| Compound | Space group | Theory | Result | experimental value |
|---|---|---|---|---|
| FK | Fm-3m | PBEsol | theoretical Eg (direct) 6.15 eV | band gap = 10.72 eV (NaCl structure) |
| K2O3Zr | Pnma | HSE06 | theoretical Eg (direct) 5.28 eV | - |
| BaSrOI2 | C2/m | HSE06 | theoretical Eg (direct) 4.55 eV | - |
| OsRuS4 | P21/c | HSE06 | theoretical Eg (direct) 1.28 eV; theoretical band gap with SOC 0.74 eV | - |
| Cs6I4Pd | R-3c | HSE06 | theoretical Eg (direct) 1.76 eV; theoretical band gap with SOC 1.74 eV | - |
| monoclinic LaO4Ta | - | HSE06 | theoretical Eg (direct) 5.15 eV | - |
| MgO40Sc4Ta4Ti8Zn7 | P2 | HSE06 | theoretical Eg (direct) 4.24 eV | - |
| F6In2NaRb | Pc | HSE06 | theoretical Eg (direct) 4.84 eV; theoretical band gap with SOC 4.60 eV | - |